DFT results

stannite-type SnHgCu2Te4, manganese incorporated on the copper sublattice (MnCu), on 1 of 8 sublattice sites by DFT (PBEsol) → substitution energy 0.6 eV
SrMg<sub>2</sub>CrN<sub>4</sub> in Pmn2<sub>1</sub>, #31, oxygen replacing nitrogen (site 1 of 3), 1 out of 16 by HSE06 hybrid DFT → substitution energy -3.2 eV
Ta<sub>2</sub>Si in I4/mcm, #140, rhenium replacing silicon, 1 out of 8 by r2SCAN meta-GGA → substitution energy 2.0 eV
TiPt<sub>6</sub>Ga in P4/mmm, #123, iron replacing platinum (next to 2 Ga, 8 Pt and 2 Ti), 1 out of 24 by PET-OMat-S (machine-learned potential) → substitution energy 0.6 eV
InAl2C in P63/mmc, Ga substituting for In, 1 in 8 by DFT-LDA (remark: doubtful: it includes the strain energy of another functional's geometry) → substitution energy -0.1 eV
InGa<sub>4</sub>Al<sub>3</sub>P<sub>8</sub> in Pm, #6, tin replacing gallium (site 3 of 3), 1 out of 8 by HSE06 hybrid DFT (remark: doubtful: it includes the strain energy of another functional's geometry) → substitution energy 2.1 eV
Rh4InSe8 in I-4m2, S substituting for Se (4-fold site), 1 in 16 by HSE06 hybrid DFT (remark: doubtful: it includes the strain energy of another functional's geometry) → substitution energy -0.1 eV
high-pressure clinoenstatite (MgSiO<sub>3</sub>), germanium replacing silicon, 1 out of 12 by HSE06 hybrid DFT (remark: doubtful: it includes the strain energy of another functional's geometry) → substitution energy 3.5 eV